Calculated properties

Ag4Zn5Ga [P4/mmm]; r2SCAN meta-GGA; reflectance at a wavelength of 450 nm 80 %; reflectance at a wavelength of 550 nm 84 %; reflectance at a wavelength of 633 nm 85 %; reflectance at a wavelength of 650 nm 85 %
CaTa2Al4 [I4/mmm]; r2SCAN meta-GGA; reflectance at a wavelength of 450 nm 45 %; reflectance at a wavelength of 550 nm 51 %; reflectance at a wavelength of 633 nm 50 %; reflectance at a wavelength of 650 nm 50 %
HfTiCu [I4mm]; r2SCAN meta-GGA; reflectance at a wavelength of 450 nm 59 %; reflectance at a wavelength of 550 nm 60 %; reflectance at a wavelength of 633 nm 57 %; reflectance at a wavelength of 650 nm 56 %
Nb1 Rh1 Sb1 [F-43m, no. 216]; r2SCAN meta-GGA; reflectance at a wavelength of 450 nm 57 %; reflectance at a wavelength of 550 nm 48 %; reflectance at a wavelength of 633 nm 40 %; reflectance at a wavelength of 650 nm 39 %
ScPdSb [P63mc]; r2SCAN meta-GGA; reflectance at a wavelength of 450 nm 51 %; reflectance at a wavelength of 550 nm 46 %; reflectance at a wavelength of 633 nm 45 %; reflectance at a wavelength of 650 nm 45 %
La2 Pd1 Zn3 [Pmm2, no. 25]; r2SCAN meta-GGA; reflectance at a wavelength of 450 nm 51 %; reflectance at a wavelength of 550 nm 60 %; reflectance at a wavelength of 633 nm 66 %; reflectance at a wavelength of 650 nm 68 %
SrHg2Sn2 [C2/m]; r2SCAN meta-GGA; reflectance at a wavelength of 450 nm 62 %; reflectance at a wavelength of 550 nm 59 %; reflectance at a wavelength of 633 nm 61 %; reflectance at a wavelength of 650 nm 61 %
Ba1 Ge3 Ir1 [I4mm, no. 107]; r2SCAN meta-GGA; reflectance at a wavelength of 450 nm 42 %; reflectance at a wavelength of 550 nm 48 %; reflectance at a wavelength of 633 nm 57 %; reflectance at a wavelength of 650 nm 59 %